{"formula": "OH-terminated amorphous SiO2 (4.1 OH nm⁻²)", "case": "Ge atom (in Cl2Ge; bonded to 2 Cl, and to 2 O of the surface) of the adsorbed product of the step O-H* + O-GeCl3* → (O)2GeCl2* + HCl (earlier: GeCl4 binds at O-H and loses Cl as HCl), surface concentration Γ = 0.69 nm⁻²", "xc": "PBEsol ΔSCF on r2SCAN+rVV10 geometries", "remark": "its lab check passed, but had no case like this; one small patch, and a learned potential made the glass; the surface is metastable, as it has a lower form; a 3p hole stands in for the 3d one; the product may have lower forms", "core-level Ge 3d5/2 binding energy (from the vacuum level of the adsorbate-free surface, calibrated to one measured line) [eV]": 38.40}
{"formula": "bare Ge(100), with buckled dimers (p(2×2))", "case": "surface Ge atom (bonded to 3 Ge, and to N of the adsorbate; 0.5 Å below the adsorbate-free surface's top heavy atom) beside the adsorbed product of the step ZrCp(NMe2)3 → Zr(C5H5)(NMe2)2* + NMe2*, coverage 0.78 per nm²", "xc": "HSE06 ΔSCF on r2SCAN+rVV10 geometries", "remark": "its lab check passed, but had no case like this; a 3p hole stands in for the 3d one; the product may have lower forms", "core-level Ge 3d5/2 binding energy (from the vacuum level of the adsorbate-free surface, calibrated to one measured line) [eV]": 34.20, "core-level Ge 3d5/2 binding-energy shift (relative to the substrate's own line) [eV]": 0.37}
{"formula": "buckled-dimer Si0.5Ge0.5(100)p(2×2) surface without adsorbates", "case": "surface Ge atom (bonded to 3 Si, and to Al of the adsorbate; 0.3 Å below the adsorbate-free surface's top heavy atom) beside reacted AlMe2(OiPr) (split into C4H10AlO (on Ge and Si) and CH3 (on Si)), surface concentration Γ = 0.82 nm⁻²", "xc": "HSE06 ΔSCF on r2SCAN+rVV10 geometries", "remark": "its lab check passed, but had no case like this; one random arrangement of the alloy; a 3p hole stands in for the 3d one; other products may be lower", "core-level Ge 3d5/2 binding energy (from the vacuum level of the adsorbate-free surface, calibrated to one measured line) [eV]": 33.98, "core-level Ge 3d5/2 binding-energy shift (relative to the substrate's own line) [eV]": 0.04}
{"formula": "unfunctionalized (10-10) face of ZnO in the wurtzite structure", "case": "Ge atom (in GeH3; bonded to 3 H, and to O of the surface) of reacted GeH4 (split into GeH3 (on O) and H (on Zn)), surface concentration Γ = 0.75 nm⁻²", "xc": "HSE06 ΔSCF on r2SCAN+rVV10 geometries", "remark": "its lab check passed, but had no case like this; a 3p hole stands in for the 3d one; other products may be lower", "core-level Ge 3d5/2 binding energy (from the vacuum level of the adsorbate-free surface, calibrated to one measured line) [eV]": 36.61}